DFT results

PtPd$_{3}$Co$_{4}$ (space group I4/mmm, tetragonal) | PBEsol | net magnetic moment μ 1.1 Bohr magnetons per atom
SmNaO2 (space group R-3m), on the lattice of SmCuO2 | PBEsol | net magnetic moment μ 1.2 Bohr magnetons per atom
VCrPt6 (space group P4/mmm), -0.75% biaxial strain in the (001) plane | HSE06 (remark: doubtful: the cells may be in different spin or electronic states, so their differences needn't come from the stated change) | net magnetic moment μ 0.6 Bohr magnetons per atom
GdSn (space group Pm-3m, cubic) | PBEsol+U | net magnetic moment μ 3.8 Bohr magnetons per atom
Tl4MnSnF12 (space group R-3m), at 8 GPa | PBEsol+U | net magnetic moment μ 0.2 Bohr magnetons per atom
Co$_{6}$Ru (space group C2/m, monoclinic) | r2SCAN | net magnetic moment μ 1.7 Bohr magnetons per atom
Ca$_{3}$FeRuO$_{8}$ (space group R3m, rhombohedral), at the lattice parameters of Ba$_{3}$FeRuO$_{8}$ | r2SCAN | net magnetic moment μ 0.5 Bohr magnetons per atom
Cu$_{2}$CrI$_{6}$ (space group R3, rhombohedral) | LDA | net magnetic moment μ 0.3 Bohr magnetons per atom